With WC, we obtain for Rb2PbSe2O8 [R-3m] (same cell size and shape as K2PbSe2O8) a calculated band gap of 3.67 eV. With HSE06 hybrid DFT, we obtain for Pb2CGe [P-4m2] a calculated band gap of 0.00 eV. Calculations on Zr3AlC2N2 [P3m1] (same cell size and shape as Nb3AlC2N2) with HSE06 hybrid DFT yield a calculated band gap of 0.00 eV. Calculations on LiYAuTl [F-43m] with HSE06 hybrid DFT (remark: doubtful: the gap is so narrow that the bands may be crossed or inverted) yield a calculated band gap of 0.12 eV. When WSe2 (2H) is measured, the band gap is 1.2 eV (bulk). With HSE06 hybrid DFT, we obtain for 3R-WSe2 [R3m] a calculated band gap of 1.49 eV. Calculations on CdZn4Se4Te [R3m] (+1.6% biaxial strain in the (11-20) plane, other dimensions held) with HSE06 hybrid DFT yield a calculated band gap of 0.52 eV. Calculations on Si2CGe [P-4m2] (at 2.5 GPa) with HSE06 hybrid DFT yield a calculated band gap of 0.00 eV. With DFT (PBEsol), we obtain for KGaO2 [Pna21] (same cell size and shape as KAlO2) a calculated band gap of 3.41 eV. With GW (G0W0 from PBE), we obtain for MgHgS2 [P-4m2] (at 2 GPa) a calculated band gap of 2.14 eV. Experimentally, CdS0.6Te0.4 (alloy) has an optical gap of 1.54 eV (film, direct allowed transition, Tauc plot). Calculations on Cd5S3Te2 [I-4m2] (-2.25% uniaxial deformation along [001], cell otherwise fixed) with rev-vdW-DF2 yield a calculated band gap of 0.40 eV. Calculations on YAu5 [F-43m] with HSEsol yield a calculated band gap of 0.00 eV. With M06-SX, we obtain for Sr3Sc2O6 [I4/mmm] a calculated band gap of 4.07 eV. With DFT (PBEsol), we obtain for Ag3Y6Al2In [Immm] a calculated band gap of 0.00 eV. Calculations on LaCd [Cmcm] with HSE06 hybrid DFT yield a calculated band gap of 0.00 eV. Calculations on Sc2AlGaN4 [R3m] with CAM-B3LYP yield a calculated band gap of 5.10 eV. Calculations on Ca2LaTaO6 [R-3] (at 20 GPa) with DD-RSH-CAM+SOC yield a calculated band gap of 6.56 eV.